{"compound": "Bi4TeS5", "system": "2D form", "method": "GGA-PBEsol", "ionization potential [eV]": 6.39}
{"compound": "ZnCdGa4O8", "space_group": "F-43m", "method": "MACE-MPA-0 (machine-learned potential)", "mean atomic volume [A^3/atom]": 11.4}
{"compound": "hafnium pentatelluride", "space_group": "Cmcm", "system": "2D form, layer count 2", "method": "RPBE", "work function [eV]": 4.21}
{"compound": "Ga6In6TeS2Se9", "space_group": "P31m", "method": "PBE+D3", "remark": "doubtful: it includes the strain energy of another functional's geometry", "heat of formation [eV per atom]": -0.55}